First-principles data

EuYbSi4N7 in P63mc | r2SCAN | enthalpy of formation -1.41 eV/atom
cubic Mg3B7O13Br in F-43c, cubic | r2SCAN | enthalpy of formation -2.69 eV/atom
orthorhombic BaSnS3 in Pnma, orthorhombic | r²SCAN+rVV10 | enthalpy of formation -1.37 eV/atom
rhombohedral Cs2Cu3HfF12 in R-3m, rhombohedral | r2SCAN | enthalpy of formation -2.77 eV/atom
monoclinic Al4SiO8 in C2/m, monoclinic | r2SCAN | enthalpy of formation -3.19 eV/atom
Cd4SeS3 in R3m | r²SCAN+rVV10 | enthalpy of formation -0.76 eV/atom
BiMgO3 in R3 | r2SCAN | enthalpy of formation -1.78 eV/atom
cubic Na6CdCl8 in Fm-3m, cubic | r2SCAN | enthalpy of formation -1.96 eV/atom
trigonal YbI2 in P-3m1, trigonal | r²SCAN+rVV10 | enthalpy of formation -1.74 eV/atom
Eu2SiS4 in P21/m | r2SCAN | enthalpy of formation -1.77 eV/atom
tetragonal PrTeCl in P4/nmm, tetragonal | r²SCAN+rVV10 | enthalpy of formation -2.23 eV/atom
LiTlHPO3 in C2 | r²SCAN+rVV10 | enthalpy of formation -1.81 eV/atom
scheelite-type LiYbF4 | r2SCAN | enthalpy of formation -3.84 eV/atom
cubic Ba2FeUO6 in Fm-3m, cubic | r²SCAN+U | enthalpy of formation -3.05 eV/atom
ZnTeO4 in P2/c | r2SCAN | enthalpy of formation -1.25 eV/atom
alpha-PbBiVO5 | r2SCAN | enthalpy of formation -1.95 eV/atom
monoclinic BaAgAuSnSe4 in C2, monoclinic | r²SCAN+rVV10 | enthalpy of formation -0.83 eV/atom
CaCTeO5 in Pbca | r2SCAN | enthalpy of formation -1.93 eV/atom
RbLi2(NH2)3 in Cmcm | r²SCAN+rVV10 | enthalpy of formation -0.54 eV/atom
rhombohedral NaNdSe2 in R-3m, rhombohedral | r²SCAN+rVV10 | enthalpy of formation -1.96 eV/atom
tetragonal HfNbO4 in I41md, tetragonal | r2SCAN | enthalpy of formation -3.21 eV/atom
hexagonal Ca3La3(BO3)5 in P63mc, hexagonal | r2SCAN | enthalpy of formation -3.27 eV/atom
orthorhombic BiCu2O2(PO4) in Pnma, orthorhombic | r2SCAN | enthalpy of formation -1.53 eV/atom
Bi12NiO20 in C2 | r²SCAN+U | enthalpy of formation -1.29 eV/atom
monoclinic Na2Ge3P3 in C2/m, monoclinic | r2SCAN | enthalpy of formation -0.32 eV/atom
monoclinic Ba4Ir3O10 in P21/c, monoclinic | r2SCAN | enthalpy of formation -1.97 eV/atom
hexagonal Zr5Sb3S in P63/mcm, hexagonal | r2SCAN | enthalpy of formation -1.06 eV/atom
WMo3 in Fm-3m | r2SCAN | enthalpy of formation 0.00 eV/atom
TlC4O2F2 in P-1 | r2SCAN | enthalpy of formation -0.89 eV/atom
trigonal ordered AgIn0.5Al0.5O2 in P-3m1, trigonal | r2SCAN | enthalpy of formation -1.62 eV/atom
tetragonal SrAu2F8 in I422, tetragonal | r2SCAN | enthalpy of formation -2.08 eV/atom
monoclinic Sc2Zr2N3 in C2/m, monoclinic | r2SCAN | enthalpy of formation -1.77 eV/atom